Simulation summary

| crystal | space group | theory | atomic volume [Å3/atom] |
|---|---|---|---|
| V2CN | P4/mmm | PET-MAD-S 1.6 (machine-learned potential) | 8.8 |